Formula; System; Theory; Remark; Result
orthorhombic Pca2₁ HfO2; -2% biaxially strained (001) film, homogeneous polarization reversal by polar/spacer layer interchange; r2SCAN+rVV10; not checked against measurements; "energy barrier for polarization reversal 90.6 meV per formula unit; spontaneous polarisation along c, taken as half the switched charge 60.4 μC/cm²"
wurtzite-structure GaN with 8.33% of its cation sites occupied by Y; (0001) film, -1% biaxial strain, one Ga44Y4N48 SQS, lowest-barrier unconstrained switching path found, 48 f.u.; DFT (LDA); not checked against measurements; energy barrier for polarization reversal 105.2 meV per formula unit